Compound  Space group  Case  Functional  Remark  Surface formation energy [J m-2]
(110) NiPd5 surface  No. 123  7.7 Å film  HSE06  doubtful: it includes the strain energy of another functional's geometry  1.41
TiTa  P4/mmm  (101) surface, 10.3 Å film  HSE03  doubtful: it includes the strain energy of another functional's geometry  2.47